Fm-3m Al(110) on Fm-3m SrTe(100), fit 2 | r2SCAN+rVV10 with HSE06 band edges (remark: this method failed a lab check: a barrier's change between two metals on one substrate) | n-type SBH 0.783 eV | p-type SBH 1.41 eV
InGaAs2(001) covered by PdIn | r2SCAN with HSE06 band edges (remark: this method failed a lab check: a barrier's change between two contacts on one III–V crystal; this method failed a lab check: a barrier's change between two nitrides or other such compounds on Si or Ge) | n-type SBH 0.0233 eV | p-type SBH 0.496 eV